We ran HSE06@PBE on trigonal As2 Sr1 Zn2 (P-3m1, no. 164) and found that its calculated minimum vertical band gap is 0.903 eV.
When GaB4N3As2 (Cm) is calculated with HSE06@PBE, the calculated minimum vertical band gap is 2.095 eV.
When trigonal ordered Ge0.5Si0.5C (P3m1, no. 156) (+1.2% equibiaxial strain in (11-20)) is calculated with HSE06, the calculated minimum vertical band gap is 4.713 eV.
When rhombohedral In1 O3 Sc1 (R3c, no. 161) (+2% (0001) biaxial strain, out-of-plane dimension fixed) is calculated with LDA, the calculated minimum vertical band gap is 2.580 eV.